First-principles data

Compound & Space group & Case & Functional & Remark & Result \\
\hline
bare Si0.5Ge0.5(100) in the p(2×2) buckled-dimer reconstruction & - & etch step (*Ge)(*GeCl)(*Si)SiCl → the surface without it + SiCl2(g) (SiCl2 leaving, with its neighbour's Cl; once the site has reacted with 1 Cl2), 1.22 nm² surface cell & HSE06-D3(BJ)//r2SCAN+rVV10 & r2SCAN+rVV10 missed its lab check on desorption; for the first to leave a perfect terrace; one random arrangement of the alloy & reaction energy (to the separated products) 4.62 eV \\
reaction Ru(C6H6)(chd)(g) + 31/3 O3(g) → Ru(s) + 12 CO2(g) + 7 H2O(g) & - & chd: 1,3-cyclohexadiene & rev-vdW-DF2 & this method missed its lab check, putting depositions too far uphill & electronic reaction energy -78.71 eV; reaction free energy with each gas at 1 bar (200 °C) -83.43 eV; reaction free energy with each gas at 1 bar (300 °C) -84.51 eV; reaction free energy with each gas at 1 bar (400 °C) -85.58 eV \\
homogeneous gas reaction in which PtHCl(CO)2 and SiH4 swap ligands to yield PtH2(CO)2 and SiH3Cl & - & - & transition-state theory with Eckart tunneling on r2SCAN-D4//ωB97X-D3(BJ) & not checked against measurements & log10 of the rate constant in cm³ molecule⁻¹ s⁻¹ (100 °C, high-pressure limit) -23.5; log10 of the rate constant in cm³ molecule⁻¹ s⁻¹ (200 °C, high-pressure limit) -21.2; log10 of the rate constant in cm³ molecule⁻¹ s⁻¹ (300 °C, high-pressure limit) -19.8; log10 of the rate constant in cm³ molecule⁻¹ s⁻¹ (400 °C, high-pressure limit) -18.8 \\
unfunctionalized (10-10) face of ZnO in the wurtzite structure & - & surface Zn atom (bonded to 3 O, and to F of the adsorbate; 1.0 Å below the adsorbate-free surface's top heavy atom; Zn-O 1.86 to 1.96 Å, Zn-adsorbate F 2.01 Å; one of 3 alike) beside the adsorbed product of the step WF5* → WF4* + F* (earlier: WF6 dissociates at its bond to F), adsorption density 0.75 nm⁻² & HSE06 ΔSCF on r2SCAN+rVV10 geometries & its lab check passed, but had no case like this; its calibration, in a metal, may not carry over; the product may have lower forms & core-level Zn 2p3/2 binding energy (from the vacuum level of the adsorbate-free surface, calibrated to one measured line) 1026.35 eV \\
(2×1)-reconstructed Si(100) carrying one Br on every dimer atom & - & etch step (*Si)2(*SiBr)SiBr + Cl(g) → (*Si)2SiBrCl + *SiBr• (Cl• breaking the Si-Si dimer bond), 1.18 nm² surface cell & transition-state theory on HSE06-D3(BJ)//r2SCAN+rVV10 with a ωB97M-V cluster correction & r2SCAN+rVV10 missed its lab check on barriers; a barrierless path may exist; semilocal DFT tends to lower or remove radicals' barriers; without the halogen atom's spin-orbit coupling & log10 of the rate of crossing the barrier in s⁻¹ (from the gas at 1 Torr, per free site, 25 °C) 0.2; log10 of the rate of crossing the barrier in s⁻¹ (from the gas at 1 Torr, per free site, 250 °C) 2.0; log10 of the rate of crossing the barrier in s⁻¹ (from the gas at 1 Torr, per free site, 600 °C) 3.0 \\
amorphous In-Ga mixed oxide with a molar In-to-Ga ratio of 1:2 & - & O vacancy with one H 3.7 Å away (charge 0; as H on metal; the missing O was bonded to 3 Ga; the metals nearest to the vacant site are Ga at 1.7 Å, In at 2.2 Å, In at 2.3 Å, In at 3.0 Å and Ga at 3.4 Å) & LAK on r2SCAN geometries & not checked against measurements; a learned potential made the glass; this form is never the stable one in HSE06 & standard deviation of the whole ESR pattern from In, Ga and H hyperfine splittings 88.9 mT; standard deviation of the whole ESR pattern from In, Ga and H hyperfine splittings (without the nucleus that adds most) 34.1 mT; participation ratio of the spin (as a share of a cell of about 180 atoms) 0.041 \\
wurtzite GaN & P6_3mc, hexagonal & substitutional zinc impurity at the gallium site complexed with a substitutional indium impurity at the gallium site (ZnGa–InGa), total magnetization (μB): 1 for q = 0, 0 for q = -1 & HSE06 & - & transition level above valence band (0/-1) 0.39 eV; transition level below conduction band (0/-1) 2.83 eV \\
α-quartz SiO2 & - & substitutional zirconium impurity at the silicon site complexed with a substitutional carbon impurity at the silicon site (ZrSi–CSi), charge -1, spin 1/2, about C1 symmetry, nucleus: O with 2 Si at 1.60 Å, 2.72 Å from the atom with the most spin & HSE06 & a lower, rearranged state exists & isotropic ¹⁷O hyperfine coupling a -7.58 MHz; axial ¹⁷O hyperfine coupling b (A∥ = a + 2b) -2.37 MHz; quadrupole coupling eQVzz/h of ¹⁷O -5.32 MHz; field-gradient asymmetry η 0.26; net spin on the atom (in its Voronoi cell) 0.022 electrons; net s spin on the atom (in its PAW sphere) 0.001 electrons \\